Calculated properties

Q: What does B3LYP-D4/C-PCM with 12 explicit outer waters give for [Au(NO3)(H2O)3]²⁺(aq) (square planar, singlet, ligand bound by 1 O; ligand, in any protonation state: nitrate)?
A: The Au–O(ligand) distance (mean) is 2.010 Å, the d_avg(Au–OH₂) is 2.002 Å, the total number of HBs donated to the outer solvating waters is 6 and the number of hydrogen bonds accepted from outer-sphere water molecules is 2.